With DFT (r2SCAN), we obtain for the hydrogen-beryllium pair (H$_{i}$–Be$_{C}$) in carbon (C) in Fd$\bar{3}$m (charge -1, Cs symmetry, atom: the defect's Be, with 1 H and 4 C as neighbours) an Einstein frequency along the stiffest axis (all other atoms fixed) of 1125 cm-1, a ν̃_E (intermediate-stiffness axis, all other atoms fixed) of 1103 cm-1 and an Einstein wavenumber along the softest principal axis (all other atoms fixed) of 690 cm-1.

Calculations on the oxygen-germanium pair (ON–GeAl) in aluminum nitride (AlN) (charge -2, Cs symmetry, atom: the defect's O, with 3 Al as neighbours) with DFT (r2SCAN) yield an Einstein frequency along the stiffest axis (all other atoms fixed) of 651 cm-1, a ν̃_E (intermediate-stiffness axis, all other atoms fixed) of 630 cm-1, an Einstein wavenumber along the softest principal axis (all other atoms fixed) of 357 cm-1 and a largest wavenumber from the one-atom partial Hessian (rest of the 72-site supercell frozen, one k-point) of 622 cm-1.

Calculations on C on O's site next to Sn on Hf's site in monoclinic HfO2 in P21/c (charge +4, at a 3-fold site of O, C1 symmetry, atom: the defect's C, with 3 O and 1 Hf as neighbours) with DFT (r2SCAN) yield an Einstein frequency along the stiffest axis (all other atoms fixed) of 1315 cm-1, a ν̃_E (intermediate-stiffness axis, all other atoms fixed) of 1171 cm-1 and an Einstein wavenumber along the softest principal axis (all other atoms fixed) of 688 cm-1.

Calculations on the hydrogen-fluorine pair (H$_{i}$–F$_{O}$) in hafnon (hafnium orthosilicate) (charge 0, C1 symmetry, atom: the defect's F, with 1 H, 1 Si, 2 Hf and 4 O as neighbours) with DFT (r2SCAN) yield an Einstein frequency along the stiffest axis (all other atoms fixed) of 394 cm-1, a ν̃_E (intermediate-stiffness axis, all other atoms fixed) of 378 cm-1 and an Einstein wavenumber along the softest principal axis (all other atoms fixed) of 321 cm-1.

Calculations on C on Al's site next to Ca on Al's site in alpha-Al2O3 in R-3c (charge -2, C1 symmetry, atom: the defect's C, with 2 O, 1 Al and 1 Ca as neighbours) with DFT (r2SCAN) yield an Einstein frequency along the stiffest axis (all other atoms fixed) of 1034 cm-1, a ν̃_E (intermediate-stiffness axis, all other atoms fixed) of 828 cm-1 and an Einstein wavenumber along the softest principal axis (all other atoms fixed) of 597 cm-1.

Calculations on the hydrogen-aluminum pair (H$_{i}$–Al$_{Ga}$) in gallium(III) nitride (GaN) (charge -1, Cs symmetry, atom: the defect's H, with 1 Al and 2 Ga as neighbours) with DFT (r2SCAN) yield an Einstein frequency along the stiffest axis (all other atoms fixed) of 1535 cm-1, a ν̃_E (intermediate-stiffness axis, all other atoms fixed) of 1461 cm-1 and an Einstein wavenumber along the softest principal axis (all other atoms fixed) of 1258 cm-1.

Calculations on Hf on Si's site next to interstitial O in β-Si3N4 in P63/m (charge -2, C1 but nearly Cs symmetry, atom: the defect's O, with 1 Si and 1 Hf as neighbours) with RPBE at r²SCAN's lattice yield an Einstein frequency along the stiffest axis (all other atoms fixed) of 786 cm-1.

With DFT (r2SCAN), we obtain for the carbon-carbon pair (C$_{i}$–C$_{i}$) in silicon (Si) (charge -1, C2h symmetry, atom: the defect's C with the shorter distance to its nearest Si, with 3 Si as neighbours) an Einstein frequency along the stiffest axis (all other atoms fixed) of 1052 cm-1, a ν̃_E (intermediate-stiffness axis, all other atoms fixed) of 670 cm-1 and an Einstein wavenumber along the softest principal axis (all other atoms fixed) of 232 cm-1.

With DFT (r2SCAN), we obtain for interstitial hydrogen (H$_{i}$) in molybdenite (molybdenum disulphide) in P6$_{3}$/mmc (2H polytype, at the measured lattice, charge -1, Cs symmetry, atom: the defect's H, with 1 S as neighbours) an Einstein frequency along the stiffest axis (all other atoms fixed) of 1789 cm-1, a ν̃_E (intermediate-stiffness axis, all other atoms fixed) of 765 cm-1 and an Einstein wavenumber along the softest principal axis (all other atoms fixed) of 647 cm-1.

With RPBE at r²SCAN's lattice, we obtain for the chlorine-boron pair (ClC–BSi) in 4H-silicon carbide (4H polytype, charge 0, C1 symmetry, atom: the defect's B, with 3 C as neighbours) an Einstein frequency along the stiffest axis (all other atoms fixed) of 756 cm-1.

Calculations on the hydrogen-vacancy pair (H$_{i}$–V$_{In}$) in indium(III) phosphide (InP) (charge -2, C3v symmetry, atom: the defect's H, with 1 P as neighbours) with DFT (r2SCAN) yield an Einstein frequency along the stiffest axis (all other atoms fixed) of 2321 cm-1, a ν̃_E (intermediate-stiffness axis, all other atoms fixed) of 579 cm-1 and an Einstein wavenumber along the softest principal axis (all other atoms fixed) of 576 cm-1.

Calculations on oxygen-site carbon (CO) in low quartz (silicon dioxide) (charge 0, C1 symmetry, atom: the defect's C, with 2 Si as neighbours) with DFT (r2SCAN) yield an Einstein frequency along the stiffest axis (all other atoms fixed) of 1000 cm-1, a ν̃_E (intermediate-stiffness axis, all other atoms fixed) of 454 cm-1 and an Einstein wavenumber along the softest principal axis (all other atoms fixed) of 319 cm-1.

Calculations on F on O's site next to F on O's site in Si2N2O in Cmc21 (charge 0, C1 symmetry, atom: the defect's F with the longer distance to its nearest Si, with 2 Si as neighbours) with DFT (r2SCAN) yield an Einstein frequency along the stiffest axis (all other atoms fixed) of 463 cm-1, a ν̃_E (intermediate-stiffness axis, all other atoms fixed) of 276 cm-1 and an Einstein wavenumber along the softest principal axis (all other atoms fixed) of 236 cm-1.

With DFT (r2SCAN), we obtain for C on N's site next to interstitial H in h-BN in P63/mmc (at the measured lattice, charge 0, C3v symmetry, atom: the defect's C, with 1 H and 3 B as neighbours) an Einstein frequency along the stiffest axis (all other atoms fixed) of 1079 cm-1, a ν̃_E (intermediate-stiffness axis, all other atoms fixed) of 1078 cm-1 and an Einstein wavenumber along the softest principal axis (all other atoms fixed) of 885 cm-1.

Calculations on the antimony-nitrogen pair (SbGe–NGe) in germanium (Ge) (at the measured lattice, charge 0, C3v symmetry, atom: the defect's N, with 3 Ge as neighbours) with DFT (r2SCAN) yield an Einstein frequency along the stiffest axis (all other atoms fixed) of 544 cm-1, a ν̃_E (intermediate-stiffness axis, all other atoms fixed) of 543 cm-1 and an Einstein wavenumber along the softest principal axis (all other atoms fixed) of 223 cm-1.

With DFT (r2SCAN), we obtain for the hydrogen-chlorine pair (H$_{i}$–Cl$_{O}$) in monoclinic zirconium dioxide in P2$_{1}$/c (charge +2, at a 3-fold site of O, C1 symmetry, atom: the defect's H, with 1 O and 1 Zr as neighbours) an Einstein frequency along the stiffest axis (all other atoms fixed) of 3466 cm-1, a ν̃_E (intermediate-stiffness axis, all other atoms fixed) of 855 cm-1 and an Einstein wavenumber along the softest principal axis (all other atoms fixed) of 725 cm-1.

Calculations on the silicon-aluminum pair (SiY–AlY) in cubic yttria in Ia$\bar{3}$ (charge -1, C1 symmetry, atom: the defect's Si, with 3 O as neighbours) with DFT (r2SCAN) (remark: the structure may be metastable in r2SCAN) yield an Einstein frequency along the stiffest axis (all other atoms fixed) of 468 cm-1, a ν̃_E (intermediate-stiffness axis, all other atoms fixed) of 401 cm-1 and an Einstein wavenumber along the softest principal axis (all other atoms fixed) of 353 cm-1.

With DFT (r2SCAN), we obtain for Al on Ga's site next to interstitial H in InGaZnO4 in P2/m (Ga and Zn ordered in rows, charge +1, C1 but nearly Cs symmetry, atom: the defect's Al, with 5 O and 1 H as neighbours) an Einstein frequency along the stiffest axis (all other atoms fixed) of 526 cm-1, a ν̃_E (intermediate-stiffness axis, all other atoms fixed) of 493 cm-1 and an Einstein wavenumber along the softest principal axis (all other atoms fixed) of 350 cm-1.

Calculations on indium-site lithium (LiIn) in bixbyite indium(III) oxide in Ia$\bar{3}$ (charge -2, C2 symmetry, atom: the defect's Li, with 6 O as neighbours) with HSE06 at r²SCAN's lattice yield an Einstein frequency along the stiffest axis (all other atoms fixed) of 296 cm-1.

With DFT (r2SCAN), we obtain for Cd on Ga's site next to interstitial H in zinc-blende GaP in F-43m (charge 0, C3v symmetry, atom: the defect's H, with 1 P and 1 Cd as neighbours) an Einstein frequency along the stiffest axis (all other atoms fixed) of 2505 cm-1, a ν̃_E (intermediate-stiffness axis, all other atoms fixed) of 369 cm-1 and an Einstein wavenumber along the softest principal axis (all other atoms fixed) of 367 cm-1.

With DFT (r2SCAN), we obtain for interstitial H next to interstitial H in anatase TiO2 in I41/amd (charge +2, C2h symmetry, atom: one of the defect's two H, with 1 O as neighbours) an Einstein frequency along the stiffest axis (all other atoms fixed) of 3472 cm-1, a ν̃_E (intermediate-stiffness axis, all other atoms fixed) of 903 cm-1 and an Einstein wavenumber along the softest principal axis (all other atoms fixed) of 745 cm-1.

With DFT (r2SCAN), we obtain for O on F's site next to a vacancy of F in CaF2 in Fm-3m (charge 0, C2v symmetry, atom: the defect's O, with 4 Ca as neighbours) an Einstein frequency along the stiffest axis (all other atoms fixed) of 460 cm-1, a ν̃_E (intermediate-stiffness axis, all other atoms fixed) of 381 cm-1 and an Einstein wavenumber along the softest principal axis (all other atoms fixed) of 359 cm-1.